r2SCAN meta-GGA run on cubic K2NaPuF6 (space group Fm-3m, #225) finished: mean atomic volume = 17.9 Å³/atom
r2SCAN meta-GGA run on cubic Cs2KTiF6 (space group Fm-3m, #225) finished: mass per unit volume = 4.12 g/cm^3, formation energy ΔEcp relative to the most competing phases = -47 meV per atom, E_coh = 4.58 eV per atom
HSE06 hybrid DFT run on rhombohedral BaTiO3 finished: calculated band gap = 4.11 eV [experimental value: BaTiO3 (tetragonal, P4mm): band gap 3.26 eV (298 K)]
r2SCAN meta-GGA run on KZnSb5O12 (space group R-3m) finished: calculated band gap = 3.19 eV